DFT results

W2RhAl5 (P4/mmm), neutral Al vacancy (next to 8 Al and 4 W), 32-atom cell
functional: SCAN
average DOS within approximately ±0.4 eV of the Fermi level: 0.647 states/eV per atom

Ti2ZnGa (#123)
functional: r²SCAN
average DOS within approximately ±0.4 eV of the Fermi level: 0.790 states/eV per atom

TiCu2Al (#99)
functional: vdW-DF2
average DOS within approximately ±0.4 eV of the Fermi level: 0.476 states/eV per atom

Ti2WTa2C5 (#166), neutral titanium vacancy defect, 40-atom cell
functional: r²SCAN
average DOS within approximately ±0.4 eV of the Fermi level: 0.294 states/eV per atom